Computed values

InTe$_{2}$ (space group Pnma); r2SCAN+rVV10; net spin moment: 0.0 μB/atom
FeSc$_{3}$O$_{6}$ (space group R$\bar{3}$); r2SCAN+U; net spin moment: 0.0 μB/atom
Co$_{2}$Al (space group Pnma); DFT (r2SCAN); net spin moment: 1.0 μB/atom
BaHgSnTe$_{4}$ (space group Fdd2); r2SCAN+rVV10; net spin moment: 0.0 μB/atom
Pd5Te (space group P6322); DFT-PBEsol; net spin moment: 0.0 μB/atom
Ga$_{27}$As$_{25}$N$_{2}$ (space group P1); DFT (r2SCAN); net spin moment: 0.0 μB/atom
CoMnFeCrN4 (space group I-4); DFT (r2SCAN); net spin moment: 0.2 μB/atom
K$_{3}$P (space group P6$_{3}$/mmc); r2SCAN+rVV10; net spin moment: 0.0 μB/atom
Co3NiIn6 (space group Cm); DFT (r2SCAN); net spin moment: 0.0 μB/atom
Hg2IF (space group P-421m); r2SCAN+rVV10; net spin moment: 0.0 μB/atom
ZnBeTe$_{2}$ (space group P4/nmm); r2SCAN+rVV10; net spin moment: 0.0 μB/atom
Zn$_{3}$Sb$_{2}$P$_{4}$ (space group Pna2$_{1}$); r2SCAN+rVV10; net spin moment: 0.0 μB/atom
CuCdNb$_{4}$Br$_{4}$F$_{24}$ (space group P$\bar{1}$); rev-vdW-DF2 (remark: the magnetic order is undecided); net spin moment: 0.0 μB/atom
Co$_{3}$Rh$_{5}$ (space group P$\bar{6}$m2); DFT (r2SCAN); net spin moment: 0.4 μB/atom
MgGeTeO$_{6}$ (space group P4$_{2}$nm); r2SCAN+U+rVV10; net spin moment: 0.0 μB/atom
ordered Mg$_{0.6}$Zn$_{0.4}$O (space group P3m1); DFT (r2SCAN); net spin moment: 0.0 μB/atom